1. hydroxylated hexagonal La2O3(0001) at a coverage of 10.0 OH per nm², band of the O-H stretch of hydrogen-bonded OH bonded to Hf and two La (one mode per cell) at the reacting site before the step O-H* + O-HfCl3* → (O)2HfCl2* + HCl (earlier: HfCl4 binds at O-H and loses Cl as HCl), simulation cell of 1.2 nm²: rev-vdW-DF2 (remark: not checked against measurements; one of several forms of this termination) infrared intensity I⊥ (per cell, field perpendicular to the surface plane) 0.4 km/mol
2. clean (111) surface of iridium, band of the umbrella of CH3 bonded to C (mixed with the antisymmetric deformation of CH3 bonded to C; one mode per cell) at the reacting site after the step Pt(MeCp)Me3 → Pt(MeCp)Me2* + Me*, simulation cell of 1.0 nm²: rev-vdW-DF2 (remark: not checked against measurements; other bonds also changed, which the equation doesn't show; the product may have lower forms) infrared intensity I⊥ (per cell, field perpendicular to the surface plane) 1.8 km/mol
3. In2O3(111) (bixbyite, hydroxylated, 3.4 bridging OH/nm²), band of the symmetric Mo-O stretch of O bonded to In and Mo (one mode per cell) at the reacting site after the step O-H* + MoO2Cl2 → O-MoO2Cl* + HCl, simulation cell of 1.8 nm²: r2SCAN+rVV10 (remark: not checked against measurements; the product may have lower forms) infrared intensity I⊥ (per cell, field perpendicular to the surface plane) 90 km/mol
4. Si(111) slab bearing a single chemisorbed OH on every top-layer atom, band of the O-H stretch of OH bonded to Si (5 modes per cell) at the reacting site before the step O-H* + MoO2Cl2 → O-MoO2Cl* + HCl, simulation cell of 1.2 nm²: r2SCAN+rVV10 (remark: not checked against measurements; an idealized termination) infrared intensity I⊥ (per cell, field perpendicular to the surface plane) 79 km/mol
5. α-cristobalite SiO2(101) surface with 4.9 single silanol groups per nm², band of the O-H stretch of hydrogen-bonded OH bonded to Si (one mode per cell) at the reacting site after the step O-HfCl3* + MeOH → O-HfCl2(OMe)* + HCl (earlier: HfCl4 binds at O-H and loses Cl as HCl), simulation cell of 1.6 nm²: rev-vdW-DF2 (remark: not checked against measurements; the product may have lower forms) infrared intensity I⊥ (per cell, field perpendicular to the surface plane) 170 km/mol
6. bare m-HfO2(-111), band of the rock of CH3 bonded to N (mixed with the antisymmetric N-C stretch of CH3 bonded to N; the 3rd highest in wavenumber of 3 such; 5 modes per cell) at the reacting site after the step SiMe2(NMe2)2 → SiMe2(NMe2)* + NMe2*, simulation cell of 1.3 nm²: r2SCAN+rVV10 (remark: not checked against measurements; the product may have lower forms) infrared intensity I⊥ (per cell, field perpendicular to the surface plane) 2.1 km/mol
7. bare Mo(110), band of the bend of CH bonded to two C and Ru (the 2nd highest in wavenumber of 6 such; one mode per cell) at the reacting site after the step RuCp2 → Ru(C5H5)* + C5H5*, 1.1 nm² cell: rev-vdW-DF2 (remark: not checked against measurements; the product may have lower forms) infrared intensity I⊥ (per cell, field perpendicular to the surface plane) 0.0 km/mol
8. hydroxylated α-Al2O3(0001) (15.3 bridging OH/nm²), band of the bend of OH bonded to two Al (mixed with the Si-O stretch of O bonded to two Al and Si; the 2nd highest in wavenumber of 3 such; one mode per cell) at the reacting site before the step O-SiMe3* + AlMe3 → O-AlMe2* + SiMe4 (earlier: SiMe3(NMe2) binds at O-H and loses NMe2 as HNMe2), simulation cell of 1.4 nm²: GGA-PBEsol (remark: not checked against measurements; rough, from few k-points) sum of the two in-plane components of the infrared intensity per cell 350 km/mol
9. β-Si3N4(0001) with 6.0 NH2/nm² and 6.0 NH/nm², band of the antisymmetric C-H stretch of CH3 bonded to C (2 modes per cell) at the reacting site after the step N-Hf(NH2)(NEtMe)2* + NH3 → N-Hf(NH2)2(NEtMe)* + HNEtMe (earlier: Hf(NEtMe)4 binds at N-H and loses NEtMe as HNEtMe, then NH3 replaces the grafted group's NEtMe with NH2, releasing HNEtMe), simulation cell of 1.5 nm²: r2SCAN+rVV10 (remark: not checked against measurements; the product may have lower forms) infrared intensity I⊥ (per cell, field perpendicular to the surface plane) 10 km/mol
10. Ru(0001) surface with a (2×2) overlayer of O in hcp hollows at 0.25 ML coverage, band of the symmetric C-H stretch of CH3 bonded to C (one mode per cell) at the reacting site after the step ZnEt2 → ZnEt* + Et*, simulation cell of 1.0 nm²: rev-vdW-DF2 (remark: not checked against measurements; the product may have lower forms) infrared intensity I⊥ (per cell, field perpendicular to the surface plane) 9.5 km/mol
11. bare W(110), band of the skeletal bend at C bonded to three C and Ru (the 2nd highest in wavenumber of 3 such; 2 modes per cell) at the reacting site after the step Ru(dmbd)(CO)3 → Ru(dmbd)(CO)2* + CO* (dmbd = 2,3-dimethylbutadiene), 1.1 nm² cell: GGA-PBEsol (remark: not checked against measurements; the product may have lower forms) infrared intensity I⊥ (per cell, field perpendicular to the surface plane) 0.7 km/mol
12. clean (0001) surface of cobalt, band of the antisymmetric Co-O stretch of O bonded to three Co (2 modes per cell) at the reacting site after the step MoO2Cl2 → MoOCl2* + O*, simulation cell of 0.8 nm²: GGA-PBEsol (remark: not checked against measurements; the product may have lower forms) infrared intensity I⊥ (per cell, field perpendicular to the surface plane) 0.0 km/mol
13. amorphous InGaZnO4 surface model (OH coverage = 6.9 nm⁻²), band of the O-H stretch of weakly hydrogen-bonded OH bonded to Ga (one mode per cell) at the reacting site before the step O-H* + AlMe3 → O-AlMe2* + CH4, simulation cell of 1.2 nm²: r2SCAN+rVV10 (remark: not checked against measurements; one small patch, and a learned potential made the glass) infrared intensity I⊥ (per cell, field perpendicular to the surface plane) 0.9 km/mol
14. clean (111) surface of platinum, band of the antisymmetric Pt-O stretch of O bonded to three Pt (2 modes per cell) at the reacting site after the step MoO2Cl2 → MoOCl2* + O*, simulation cell of 1.1 nm²: rev-vdW-DF2 (remark: not checked against measurements; the product may have lower forms) infrared intensity I⊥ (per cell, field perpendicular to the surface plane) 0.0 km/mol
15. pristine Ge(001)(2×1), band of the scissor of PH2 bonded to Ge (one mode per cell) at the reacting site after the step PH3(g) → PH2* + H* (at the two atoms of one dimer (bare Ge and bare Ge)), simulation cell of 2.6 nm²: r2SCAN+rVV10 (remark: not checked against measurements; the product may have lower forms) infrared intensity I⊥ (per cell, field perpendicular to the surface plane) 1.7 km/mol